DFT results

Q: What does r²SCAN+U give for the cesium nickel indium fluoride CsNiInF6 in Imma?
A: The mean atomic volume is 17.0 Å3/atom.

Task: estimate the r²SCAN0 result for BaSr2(PO4)2 in R-3m.
Answer: mean atomic volume 13.2 Å3/atom

Task: estimate the r2SCAN result for DyAgSn intermetallic in P63mc.
Answer: mean atomic volume 23.6 Å3/atom

Q: What does r2SCAN give for the scandium zinc carbide Sc3ZnC in Pm-3m?
A: The mean atomic volume is 18.1 Å3/atom.

Q: What does r²SCAN+rVV10 give for the copper tantalum fluoride CuTaF6 in R-3?
A: The mean atomic volume is 13.2 Å3/atom.

Task: estimate the r²SCAN+rVV10 result for Ba5Bi2O2 in C2/m.
Answer: mean atomic volume 34.2 Å3/atom

Task: estimate the r²SCAN+rVV10 result for the indium zirconium telluride In2Zr3Te6 in C2/m.
Answer: mean atomic volume 30.7 Å3/atom

Task: estimate the r2SCAN result for the scandium manganese germanide ScMnGe in P-62m.
Answer: mean atomic volume 17.3 Å3/atom